{"formula": "tetragonal PtCoGeSi", "sg": "P4mm", "case": "(110) surface, 9.3 Å thick layer", "xc": "DFT (LDA)", "remark": "doubtful: it includes the strain energy of another functional's geometry", "surface energy [J/m²]": 1.1}
{"formula": "rhombohedral TaGe2Sb", "sg": "R3m", "case": "(11-20) surface, 7.3 Å thick layer", "xc": "PET-OMat-S (machine-learned potential)", "surface energy [J/m²]": 0.6}
{"formula": "monoclinic MnSb4", "sg": "C2/m", "case": "(110) surface, 7.9 Å thick layer", "xc": "PET-OMat-S (machine-learned potential)", "surface energy [J/m²]": 0.6}
{"formula": "hexagonal W2AlN", "sg": "P63/mmc", "case": "(10-10) surface, 7.4 Å thick layer", "xc": "DFT (r2SCAN)", "remark": "doubtful: it includes the strain energy of another functional's geometry", "surface energy [J/m²]": 2.8}
{"formula": "orthorhombic AuCuSn2", "sg": "Pnnm", "case": "(010) surface, 7.3 Å thick layer", "xc": "PET-OMat-S (machine-learned potential)", "surface energy [J/m²]": 0.6}
{"formula": "hessite (Ag2Te)", "case": "(010) surface, 6.8 Å thick layer", "xc": "r2SCAN+D4", "remark": "doubtful: it includes the strain energy of another functional's geometry", "surface energy [J/m²]": 0.4}
{"formula": "tetragonal TaNbN", "sg": "P4/nmm", "case": "(100) surface, 4.7 Å thick layer", "xc": "PET-OMat-S (machine-learned potential)", "surface energy [J/m²]": 2.2}
{"formula": "orthorhombic ordered Mg0.8Cd0.2O", "sg": "Immm", "case": "(010) surface, 6.5 Å thick layer", "xc": "PBE+D3", "remark": "doubtful: it includes the strain energy of another functional's geometry", "surface energy [J/m²]": 1.2}
{"formula": "trigonal ordered Mg0.5Cd0.5S", "sg": "P3m1", "case": "(11-20) surface, 6.1 Å thick layer", "xc": "DFT-PBE", "remark": "doubtful: it includes the strain energy of another functional's geometry", "surface energy [J/m²]": 0.5}
{"formula": "orthorhombic HfIrSi2", "sg": "Pmn21", "case": "(100) surface, 8.1 Å thick layer", "xc": "DFT-PBEsol", "remark": "doubtful: it includes the strain energy of another functional's geometry", "surface energy [J/m²]": 1.7}
{"formula": "orthorhombic TiNbSi4", "sg": "F222", "case": "(110) surface, 6.2 Å thick layer", "xc": "PET-OMAD-S (machine-learned potential)", "surface energy [J/m²]": 2.5}
{"formula": "B20 NiSi", "sg": "P213", "case": "(001) surface, 8.9 Å film", "xc": "PET-MAD-S 1.6 (machine-learned potential)", "surface energy [J/m²]": 0.9}
{"formula": "rhombohedral PbCdSeTe", "sg": "R3m", "case": "(11-20) surface, 8.5 Å thick layer", "xc": "DFT (LDA)", "surface energy [J/m²]": 0.4}
{"formula": "C11b Cr2Al", "case": "(100) surface, 7.3 Å thick layer", "xc": "DFT (LDA)", "remark": "doubtful: it includes the strain energy of another functional's geometry", "surface energy [J/m²]": 3.4}
{"formula": "zinc-blende GaP", "sg": "F-43m", "case": "(110) surface, 5.8 Å film", "xc": "PBE+D3", "remark": "doubtful: it includes the strain energy of another functional's geometry", "surface energy [J/m²]": 1.0, "lab value": "surface energy = 0.94 J/m² ((110) face, fracture energy, fracture experiments)"}
{"formula": "tetragonal NbP", "sg": "I41md", "case": "(110) surface, 3.5 Å thick layer", "xc": "PET-OMat-S (machine-learned potential)", "surface energy [J/m²]": 2.0}
{"formula": "Cd2SSe", "sg": "R-3m", "case": "(11-20) surface, 7.8 Å film", "xc": "PET-OMat-S (machine-learned potential)", "surface energy [J/m²]": 0.4}
{"formula": "rhombohedral BAlP2", "sg": "R3m", "case": "(11-20) surface, 5.3 Å thick layer", "xc": "DFT-PBE", "remark": "doubtful: it includes the strain energy of another functional's geometry", "surface energy [J/m²]": 0.7}
{"formula": "hexagonal YSc", "sg": "P-6m2", "case": "(11-20) surface, 6.9 Å thick layer", "xc": "PET-OMat-S (machine-learned potential)", "surface energy [J/m²]": 1.0}
{"formula": "tetragonal FeCu3", "sg": "P4/mmm", "case": "(110) surface, 7.2 Å thick layer", "xc": "EAM (force field)", "surface energy [J/m²]": 1.6}
{"formula": "Si3C2Ge", "sg": "I-4m2", "case": "(100) surface, 8.1 Å film", "xc": "DFT-PBE", "remark": "doubtful: it includes the strain energy of another functional's geometry", "surface energy [J/m²]": 1.1}
{"formula": "B1 MgS", "case": "(110) surface, 5.5 Å thick layer", "xc": "DFT-PBEsol", "surface energy [J/m²]": 1.2}
{"formula": "L10 NiFe", "case": "(110) surface, 7.1 Å thick layer", "xc": "DFT-PBEsol", "remark": "doubtful: it includes the strain energy of another functional's geometry", "surface energy [J/m²]": 2.8}
{"formula": "trigonal LiCuClBr", "sg": "P3m1", "case": "(11-20) surface, 7.8 Å thick layer", "xc": "WC", "remark": "doubtful: it includes the strain energy of another functional's geometry", "surface energy [J/m²]": 0.2}